Calculations on Mg2ZnI6 in C2/m with rVV10 (remark: doubtful) yield a hole mass (harmonic mean over directions) of 1.055 m_e. With rSCAN, we obtain for Ti2Pt2GeSi in R3m a hole mass (harmonic mean over directions) of 0.667 m_e. With DFT-r2SCAN, we obtain for Mg2Hg2ZnTe5 in R3m a hole mass (harmonic mean over directions) of 0.176 m_e. Calculations on Sr2CaMg6Sb6 in P-31m with DFT-r2SCAN yield a hole mass (harmonic mean over directions) of 0.260 m_e, a highest zone-centre vibration of the computed cell of 256.1 cm⁻¹ and an energy of mixing from CaMg2Sb2 and SrMg2Sb2 in the P-3m1 structure of 3.687 meV/atom. Calculations on SrZnSi2N4 in I-4 with WC yield a hole mass (harmonic mean over directions) of 1.665 m_e. Calculations on CuAgGa2Br8 in C2 with DFT-HSE06 (remark: doubtful) yield a hole mass (harmonic mean over directions) of 4.153 m_e. Calculations on BaPdBi2O6 in R3 with DFT-PBEsol (remark: doubtful: two programs disagree under PBEsol) yield a hole mass (harmonic mean over directions) of 1.733 m_e. With OFR2, we obtain for LuAlB2O6 in R-3 (remark: doubtful) a hole mass (harmonic mean over directions) of 1.284 m_e.